DFT results

Crystal; Space group; Method; Remark; Excess enthalpy over a mechanical mixture of Cm Si3C2 and Cm Ge3C2 [meV/atom]
Si5GeC4; Cm; DFT-PBE; doubtful: the cell and its end members may not have kept one structure; 54.79